DFT results

| crystal | space group | system | method | remark | result |
|---|---|---|---|---|---|
| CSi₇ | Amm2 | neutral vacant Si site (site 2 of 5), C-rich case, periodic cell with 32 atoms | LDA | doubtful: it includes the strain energy of another functional's geometry | E_form 2.43 eV |
| Si₇P | R-3m | closely spaced dopants | r²SCAN | doubtful: it includes the strain energy of another functional's geometry | E_int of the pair (< 0 for attraction) 0.044 eV |